DFT results

We ran rev-vdW-DF2 on the reaction Ti(N(CH3)2)* + H* → Ti* + HN(CH3)2* on Si/Ti-terminated Ti5Si3(0001) (remark: the program warned about an electronic state; the saddle is only one stage's, and another may be higher; DFT didn't follow the whole path) and found that its Ti-N distance in the transition state (breaking bond) is 2.20 Å, its N-H distance in the transition state (forming bond) is 1.32 Å, its magnitude of the transition state's imaginary frequency (rigid slab) is 1158 cm-1 and its zero-point correction to the forward barrier is 0.00 eV.
We ran rev-vdW-DF2 on the reaction Ti(NH3)CpCl* → TiCpCl* + NH3* on N/Ti-terminated TiN(100) and found that its Ti-N distance in the transition state (breaking bond) is 2.73 Å, its magnitude of the transition state's imaginary frequency (rigid slab) is 65 cm-1, its net Bader charge on the adsorbate in the transition state is 0.02 e and its zero-point correction to the forward barrier is -0.03 eV.